{"compound": "tetragonal Sr2Ir2InSi", "space_group": "P4mm", "system": "neutral Ir on the In site, 24 atoms/cell", "method": "LDA", "remark": "doubtful: the average over energy may be far from the value at the Fermi level itself, and can even change the other way", "density of states within about 0.4 eV of the Fermi energy [states/eV per atom]": 0.445}
{"compound": "orthorhombic Ni3AgCu4", "space_group": "Pmm2", "method": "SevenNet-l3i5 (machine-learned potential)", "cell volume per atom [Å^3/atom]": 12.1}